With DFT (PBEsol), we obtain for PbZn3S4 (lead zinc sulfide) [P3m1, trigonal] (same cell size and shape as CdZn3S4) (remark: without LO-TO splitting) a highest Γ-point phonon frequency of 381 cm-1. Calculations on RuMoN2 (ruthenium molybdenum nitride) [R-3m, rhombohedral] with DFT (PBEsol) yield a crystal density of 9.695 g/cm3, a nearest-neighbor distance averaged over all atoms of 2.127 Å, a cell length a of 3.167 Å, a c lattice constant of 13.32 Å and a ⟨d⟩ from the Ru site to its 6 NNs of 2.115 Å.